DFT results

DFT-r2SCAN run on pyrite-type CdSe₂, point defect Se_Cd (q = 0), supercell of 24 atoms finished: calculated widest gap near the Fermi level = 0.492 eV, calculated gap between filled and empty levels = 0.000 eV
DFT-r2SCAN run on ordered BaAg₂Sn₁.₅Ge₀.₅ in Amm2, no. 38 finished: density = 7.252 g/cm³, mean distance to the nearest neighbour = 2.893 Å, lattice constant a = 6.786 Å, lattice constant b = 6.799 Å, lattice constant c = 11.27 Å, mean distance from Sn to its 5 nearest neighbours = 2.841 Å
DFT-r2SCAN run on C2 N3 Nb5 Ta5 in P3m1, no. 156, point defect W_Ta (site 1 of 5), 6.67% W doping finished: density of states within about 0.4 eV of the Fermi level = 0.394 states/eV per atom
MACE-MPA-0 (machine-learned potential) run on ordered BeZn₀.₂₅Cd₀.₇₅S₀.₅Te₁.₅ in Fmm2, no. 42 finished: volume = 26 Å³ per atom
DFT-HSE06 run on Al6 Ni3 Pt1 in P3m1, no. 156 finished: calculated band gap = 0.0 eV
DFT-PBEsol run on (110)-oriented Al1 Ir1 Ni1 Zr1 surface in F-43m, no. 216, 6.6 Å thin film finished: surface energy = 1.8 J/m²
MS-PBEl run on Ge1 Y2 in P31m, no. 157, point defect Pb_Ge (site 2 of 2), 1-in-9 replacement finished: density of states within about 0.4 eV of the Fermi level = 1.169 states/eV per atom
DFT-r2SCAN run on scheelite ZrGeO₄ finished: energy of formation = -2.8 eV per atom
DFT-r2SCAN run on NbMo3As6 in Cm, neutral B interstitial, 30-atom cell, from the pure elements finished: defect formation energy = 0.5 eV
r²SCAN+rVV10 run on alpha-NiMoO4 in C2/m finished: energy of formation = -1.9 eV per atom [measured: formation enthalpy = -251.3 kcal/mol (298 K)]
PET-OMat-S (machine-learned potential) run on Co4 Fe1 Zr1 in F-43m, no. 216, point defect Al_Fe, 1-in-4 replacement finished: substitution energy = -1.0 eV
DFT-HSE06 run on Sr5CaZn4 in P4/mmm, (110) surface, 8.2 Å film finished: density of states within about 0.2 eV of the Fermi level = 0.734 states/eV per atom
BLYP run on La3Pt4Ge2 in C2/m, (001) surface, 16.5 Å film finished: work function = 3.0 eV
DFT-PBEsol run on Al1 Ca1 Pt2 Si1 in P4/nmm, no. 129 (remark: without LO-TO splitting) finished: top optical phonon = 372 cm⁻¹
DFT-PBEsol run on Pd1 Ta3 V2 in Cmmm, no. 65 finished: volume = 16 Å³ per atom
DFT (LDA) run on Hf1 S6 Zr2 in R-3, no. 148 finished: calculated widest gap near the Fermi level = 0.784 eV, calculated gap between filled and empty levels = 0.784 eV